Relaxed structures from a DFT study of the aqueous cleavage of the Ti-O bond of Ti(OH)3-OSi(OH)3 (a cluster model of a silicate of Ti) by H2O2 (keeping its O-O bond); 3 further explicit waters

They can include metastable forms and fragments. Learned potentials proposed many of the starting structures.

The reactants' complex (14 H, 12 O, 1 Si and 1 Ti atoms, singlet), relaxed in B3LYP-D4 in a continuum of water:
28
pbc="F F F"
O 0.838 2.206 1.741
Si 0.767 0.607 2.055
O 1.262 0.508 3.61
O 1.765 -0.203 1.032
O -0.745 0.022 1.871
Ti -2.052 -0.496 0.71
O -1.913 -2.301 0.422
O -3.666 -0.054 1.407
O -1.71 0.329 -0.86
O 2.56 0.174 -2.242
O 2.343 1.19 -1.245
O 0.877 -2.414 -0.144
O -0.061 2.444 -0.873
O 0.141 -1.004 -2.432
H 0.501 2.475 0.855
H 1.366 -0.367 4.013
H 1.438 -1.067 0.634
H -2.453 -2.968 0.878
H -4.364 0.456 0.963
H -1.198 1.187 -0.904
H 1.65 -0.211 -2.375
H 2.248 0.673 -0.4
H 0.714 -2.056 -1.045
H -0.03 -2.585 0.184
H 0.775 2.07 -1.244
H -0.239 3.261 -1.363
H -0.605 -0.553 -1.972
H -0.208 -1.322 -3.278

The products' complex (14 H, 12 O, 1 Si and 1 Ti atoms, singlet), relaxed in B3LYP-D4 in a continuum of water:
28
pbc="F F F"
O 0.629 0.251 -2.802
Si 1.706 0.915 -1.774
O 1.219 2.319 -1.103
O 3.034 1.346 -2.631
O 2.043 -0.206 -0.621
Ti -1.41 -1.98 -0.334
O 0.361 -2.25 -0.217
O -1.736 -1.575 1.673
O -2.294 -3.562 -0.5
O -1.628 -0.979 -1.922
O -2.209 -0.321 -0.749
O -0.371 0.533 2.424
O -1.092 1.932 0.233
O 2.349 0.433 1.923
H -0.189 -0.184 -2.448
H 0.365 2.283 -0.602
H -0.659 1.174 1.721
H 1.026 -1.524 -0.371
H -2.661 -1.464 1.95
H -3.24 -3.642 -0.706
H -1.754 2.64 0.248
H -1.229 -0.776 2.033
H -0.64 0.922 3.271
H 1.402 0.502 2.194
H -1.523 1.158 -0.216
H 2.237 0.092 0.316
H 3.539 0.653 -3.079
H 2.725 1.311 2.09

An intermediate (14 H, 12 O, 1 Si and 1 Ti atoms, singlet), relaxed in B3LYP-D4 in a continuum of water:
28
pbc="F F F"
O 1.657 1.483 2.239
Si 0.282 0.807 1.632
O -0.993 1.703 2.146
O 0.3 -0.698 2.274
O 0.297 0.751 0.018
Ti 0.208 -0.093 -1.633
O 0.239 0.561 -3.376
O -1.785 0.747 -1.667
O 2.321 0.296 -1.678
O 0.739 -1.872 -1.506
O -0.705 -1.74 -1.537
O -2.983 0.374 0.709
O -1.701 -2.028 0.975
O 3.665 0.325 0.62
H 1.759 2.446 2.2
H -1.844 1.424 1.739
H -0.376 -1.314 1.901
H 1.074 0.63 -3.863
H 2.845 -0.203 -2.325
H 2.819 0.251 -0.809
H -1.358 -2.058 0.045
H -2.354 0.44 -2.391
H -3.947 0.428 0.788
H -2.739 -0.566 0.888
H -2.04 -2.914 1.173
H -2.304 0.623 -0.825
H 3.847 -0.556 0.982
H 3.075 0.753 1.279

An intermediate (14 H, 12 O, 1 Si and 1 Ti atoms, singlet), relaxed in B3LYP-D4 in a continuum of water:
28
pbc="F F F"
O -3.519 -1.852 -0.305
Si -2.075 -1.376 0.289
O -2.445 -0.176 1.319
O -1.287 -2.641 0.941
O -1.07 -0.792 -0.909
Ti 1.112 -0.446 -0.965
O 2.852 0.362 -0.029
O 0.539 1.374 -0.927
O 1.117 -1.728 0.41
O 2.311 -0.821 -2.322
O 0.959 -1.224 -2.641
O -0.505 1.689 1.553
O 2.11 1.212 2.362
O -1.849 1.32 -2.233
H -3.56 -2.668 -0.826
H -1.762 0.53 1.471
H -0.302 -2.507 0.881
H 3.618 -0.231 0.025
H 1.233 2.045 -1.027
H 2.649 0.668 0.908
H -0.968 1.637 -1.924
H -1.481 -0.084 -1.5
H -0.18 1.695 0.614
H -0.839 2.583 1.726
H 2.142 0.514 3.035
H 1.15 1.384 2.211
H 1.832 -1.737 1.064
H -1.782 1.269 -3.199

An intermediate (14 H, 12 O, 1 Si and 1 Ti atoms, singlet), relaxed in B3LYP-D4 in a continuum of water:
28
pbc="F F F"
O -1.391 -2.716 -0.398
Si -1.746 -1.617 0.747
O -0.787 -1.638 2.057
O -3.243 -1.883 1.342
O -1.63 -0.131 -0.005
Ti -0.136 0.69 -1.422
O 1.408 -0.08 1.814
O 0.324 1.732 0.108
O 0.198 -1.127 -1.76
O -0.424 1.689 -2.953
O -1.653 1.297 -2.298
O 1.912 1.018 -1.935
O -2.078 2.062 1.353
O 3.358 -0.302 -0.156
H -0.745 -2.337 -1.055
H 0.052 -1.105 2.024
H -3.962 -2.07 0.719
H 1.011 0.671 1.299
H 0.992 2.423 -0.027
H 1.712 0.301 2.652
H 3.493 -1.229 -0.404
H -1.954 0.649 0.547
H 2.525 0.509 -1.32
H 2.16 0.78 -2.842
H -1.143 2.221 1.084
H -2.052 1.933 2.314
H 1.063 -1.412 -2.092
H 2.735 -0.326 0.609

An intermediate (14 H, 12 O, 1 Si and 1 Ti atoms, singlet), relaxed in B3LYP-D4 in a continuum of water:
28
pbc="F F F"
O -2.735 -0.435 0.299
Si -1.934 0.022 1.636
O -3.033 0.878 2.486
O -1.332 -1.187 2.542
O -0.619 0.956 1.204
Ti 1.427 0.422 0.542
O 2.704 -0.731 -0.723
O 0.75 1.062 -1.121
O 1.04 -1.193 1.418
O 3.035 1.187 1.05
O 1.897 1.774 1.723
O 1.119 -2.51 -1.865
O -1.092 -0.812 -1.818
O -0.95 3.044 -0.343
H -2.193 -0.622 -0.513
H -2.82 1.13 3.397
H -0.398 -1.401 2.267
H 2.183 -1.451 -1.198
H 1.388 1.124 -1.85
H 3.448 -1.168 -0.279
H -0.347 2.509 -0.911
H -0.849 1.817 0.732
H 0.274 -2.003 -1.921
H 1.33 -2.757 -2.778
H -0.474 -0.049 -1.668
H -1.516 -0.648 -2.674
H 1.5 -2.009 1.169
H -1.803 3.052 -0.804

An intermediate (14 H, 12 O, 1 Si and 1 Ti atoms, singlet), relaxed in B3LYP-D4 in a continuum of water:
28
pbc="F F F"
O -1.082 1.599 -0.941
Si -1.385 0.2 -1.74
O -2.699 -0.533 -1.11
O -1.825 0.47 -3.295
O -0.071 -0.758 -1.647
Ti 1.45 -1.422 -0.896
O 2.674 -0.103 -1.106
O -1.546 1.308 1.888
O 2.168 -2.891 -1.691
O 1.497 -1.491 1.006
O 0.406 -2.417 0.72
O 1.172 0.985 2.216
O 1.457 2.182 -0.214
O -1.846 -1.297 1.395
H -0.141 1.858 -0.753
H -2.567 -0.912 -0.21
H -1.262 1.032 -3.847
H 2.407 0.815 -0.847
H -0.593 1.294 2.135
H 1.676 -3.536 -2.226
H 1.274 0.053 1.917
H -0.443 -1.94 1.02
H -1.531 1.551 0.939
H 1.73 1.083 3.002
H 1.773 3.098 -0.229
H 1.433 1.908 0.736
H -2.351 -1.784 2.064
H -1.776 -0.351 1.715

An intermediate (14 H, 12 O, 1 Si and 1 Ti atoms, singlet), relaxed in B3LYP-D4 in a continuum of water:
28
pbc="F F F"
O -0.235 -2.185 0.849
Si -0.119 -0.847 1.818
O 1.391 -0.693 2.416
O -1.155 -1.233 3.025
O -0.574 0.494 1.037
Ti -0.608 1.459 -0.563
O 1.045 2.281 -0.228
O -1.61 3.004 -0.536
O 2.951 0.669 0.694
O -0.241 1.06 -2.388
O -0.023 -0.22 -1.73
O 2.513 -0.66 -1.645
O -2.568 -2.153 -0.641
O -2.589 0.506 -0.86
H 0.488 -2.353 0.225
H 3.773 1.117 0.946
H -1.407 -0.541 3.654
H 1.393 2.889 -0.901
H -2.572 3.007 -0.661
H 2.043 -0.188 1.863
H 2.316 1.378 0.396
H 0.993 -0.368 -1.724
H 2.813 -0.266 -0.788
H 2.686 -1.611 -1.572
H -3.295 -2.503 -0.103
H -1.757 -2.284 -0.097
H -2.618 -0.491 -0.796
H -3.034 0.736 -1.691

An intermediate (14 H, 12 O, 1 Si and 1 Ti atoms, singlet), relaxed in B3LYP-D4 in a continuum of water:
28
pbc="F F F"
O -2.987 -1.308 1.057
Si -1.9 -0.109 0.883
O -2.758 1.273 0.683
O -0.944 -0.055 2.212
O -0.961 -0.359 -0.435
Ti 0.617 -0.834 -1.185
O 2.176 -0.104 -0.428
O 0.673 -1.149 -2.987
O 0.729 -2.552 -0.542
O 0.529 1.398 -1.85
O 1.829 1.986 -2.018
O -1.582 -3.595 0.619
O 1.265 1.462 1.677
O -0.478 2.849 0.111
H -2.585 -2.21 0.949
H -2.18 2.042 0.49
H -0.116 0.48 2.142
H 2.915 -0.678 -0.172
H 0.458 -0.455 -3.63
H 1.436 -3.172 -0.787
H 0.104 1.978 -1.142
H 2.361 1.398 -1.424
H -1.326 -4.051 1.435
H -0.733 -3.282 0.225
H 1.935 1.727 2.325
H 1.731 0.928 0.989
H -0.395 3.81 0.014
H 0.188 2.58 0.789

The products' complex (14 H, 12 O, 1 Si and 1 Ti atoms, singlet), relaxed in B3LYP-D4 in a continuum of water:
28
pbc="F F F"
O -1.53 -2.363 -0.756
Si -1.405 -2.023 0.833
O 0.064 -2.328 1.478
O -2.488 -3.034 1.529
O -1.803 -0.439 1.052
Ti 0.27 1.22 -1.742
O -1.813 1.052 -1.21
O 0.162 -0.665 -1.874
O 0.277 2.384 -0.247
O 1.044 1.952 -3.25
O -0.404 2.022 -3.284
O 2.314 0.889 -1.148
O 2.019 -0.392 1.207
O 0.005 1.193 2.116
H -0.948 -1.765 -1.305
H 0.806 -1.691 1.336
H -2.556 -3.045 2.495
H -1.923 0.504 -0.386
H 0.992 -1.15 -2.003
H -2.371 0.638 -1.887
H 0.055 1.756 1.293
H -1.194 0.14 1.588
H 2.329 0.39 -0.283
H 2.861 0.382 -1.77
H 1.447 0.242 1.707
H 2.799 -0.543 1.762
H 1.101 2.881 -0.118
H -0.113 1.794 2.867

The products' complex (14 H, 12 O, 1 Si and 1 Ti atoms, singlet), relaxed in B3LYP-D4 in a continuum of water:
28
pbc="F F F"
O -2.472 -1.088 0.551
Si -2.19 0.511 0.866
O -3.482 1.296 1.467
O -1.041 0.632 2.027
O -1.735 1.162 -0.552
Ti 1.595 -0.873 -0.225
O -0.151 -2.125 -0.622
O 1.002 -1.082 1.553
O 0.701 0.306 -1.425
O 2.417 -2.328 -1.051
O 3.343 -1.288 -0.667
O -0.588 -1.363 -3.205
O 2.58 0.861 0.547
O 0.923 2.603 1.656
H -2.797 -1.655 1.269
H -4.256 1.448 0.904
H -0.3 -0.032 1.952
H -0.371 -2.09 -1.587
H 1.642 -0.854 2.247
H -0.984 -1.86 -0.168
H 0.614 3.283 1.037
H -0.864 0.868 -0.93
H -0.003 -1.736 -3.882
H -0.08 -0.62 -2.805
H 1.976 1.567 0.929
H 3.199 1.306 -0.053
H 1.183 1.116 -1.658
H 0.138 2.035 1.825

The reactants' complex (14 H, 12 O, 1 Si and 1 Ti atoms, singlet), relaxed in B3LYP-D4 in a continuum of water:
28
pbc="F F F"
O -0.269 1.573 2.266
Si -1.162 0.235 1.883
O -1.676 -0.342 3.333
O -2.472 0.645 0.956
O -0.267 -0.761 1.033
Ti 0.943 -1.444 -0.277
O 2.534 -0.581 0.342
O 0.717 0.718 -1.501
O 1.151 -3.035 0.124
O 1.537 2.48 0.478
O 2.769 1.942 1
O 1.967 -1.638 -2.242
O -2.063 0.528 -1.737
O -0.78 -1.812 -1.605
H -0.629 2.225 2.886
H -1.367 -1.019 -1.729
H -2.364 0.654 -0.806
H 3.256 -1.13 0.682
H -3.168 1.2 1.341
H 0.996 1.416 -0.866
H -2.301 -1.083 3.341
H 2.712 0.966 0.742
H 1.842 -0.791 -2.705
H 1.603 -2.317 -2.832
H -0.231 0.884 -1.681
H -2.8 0.78 -2.312
H -1.353 -2.528 -1.289
H 0.873 2.237 1.175
